[a collision-limit estimate on ωB97M(2)//PBE0-D3(BJ)] the gas-phase reaction TiCp(OtBu)3 → TiCp(OtBu)2 + OtBu (remark: not checked against measurements): log10 of the upper-bound first-order rate constant (s⁻¹) in the high-pressure limit at 200 °C = -19.6, log10 of the upper-bound first-order rate constant (s⁻¹) in the high-pressure limit at 300 °C = -12.5, log10 of the upper-bound first-order rate constant (s⁻¹) in the high-pressure limit at 400 °C = -7.6
[a collision-limit estimate on ωB97M-V//PBE0-D3(BJ)] gas-phase reaction Ti(SiH3)(NMe2)3 → Ti(SiH3)(NMe2)2 + NMe2 (remark: not checked against measurements; unsure, as CCSD(T) disagrees): log10 of the upper-bound first-order rate constant (s⁻¹) in the high-pressure limit at 200 °C = -16.1, log10 of the upper-bound first-order rate constant (s⁻¹) in the high-pressure limit at 300 °C = -9.7, log10 of the upper-bound first-order rate constant (s⁻¹) in the high-pressure limit at 400 °C = -5.1
[a collision-limit estimate on r²SCAN-D4//PBE0-D3(BJ)] gas-phase reaction SiCl3(O2CH) → SiCl3 + O2CH (remark: not checked against measurements): log10 of the upper-bound first-order rate constant (s⁻¹) in the high-pressure limit at 200 °C = -28.4, log10 of the upper-bound first-order rate constant (s⁻¹) in the high-pressure limit at 300 °C = -20.1, log10 of the upper-bound first-order rate constant (s⁻¹) in the high-pressure limit at 400 °C = -14.2
[a collision-limit estimate on PBE0-D3(BJ)] the gas-phase reaction [Li(OMe)]2 → 2 Li(OMe) (remark: not checked against measurements): log10 of the upper-bound first-order rate constant (s⁻¹) in the high-pressure limit at 200 °C = -9.7, log10 of the upper-bound first-order rate constant (s⁻¹) in the high-pressure limit at 300 °C = -5.1, log10 of the upper-bound first-order rate constant (s⁻¹) in the high-pressure limit at 400 °C = -1.8
[a collision-limit estimate on CCSD(T)//PBE0-D3(BJ)] gas-phase reaction Zr(NMe2)(OiPr)3 → Zr(NMe2)(OiPr)2 + OiPr (remark: not checked against measurements): log10 of the upper-bound first-order rate constant (s⁻¹) in the high-pressure limit at 200 °C = -33.4, log10 of the upper-bound first-order rate constant (s⁻¹) in the high-pressure limit at 300 °C = -24.0, log10 of the upper-bound first-order rate constant (s⁻¹) in the high-pressure limit at 400 °C = -17.4
[a collision-limit estimate on r²SCAN-D4//PBE0-D3(BJ)] gas-phase reaction MoCp2H2 → MoCpH2 + Cp (remark: not checked against measurements; a ground state's spin is unsure): log10 of the upper-bound first-order rate constant (s⁻¹) in the high-pressure limit at 200 °C = -28.7, log10 of the upper-bound first-order rate constant (s⁻¹) in the high-pressure limit at 300 °C = -19.6, log10 of the upper-bound first-order rate constant (s⁻¹) in the high-pressure limit at 400 °C = -13.3
[a collision-limit estimate on PBE0-D3(BJ)] the gas-phase reaction Pt(CO)3(PMe3) → Pt(CO)3 + PMe3 (remark: not checked against measurements): log10 of the upper-bound first-order rate constant (s⁻¹) in the high-pressure limit at 200 °C = 5.3, log10 of the upper-bound first-order rate constant (s⁻¹) in the high-pressure limit at 300 °C = 7.7, log10 of the upper-bound first-order rate constant (s⁻¹) in the high-pressure limit at 400 °C = 9.3
[a collision-limit estimate on PBE0-D3(BJ)] gas-phase reaction [In(CF3)3]2 → 2 In(CF3)3 (remark: not checked against measurements; the dimer is a loose pair; at the collision or kT/h limit): log10 of the upper-bound first-order rate constant (s⁻¹) in the high-pressure limit at 200 °C = 13.0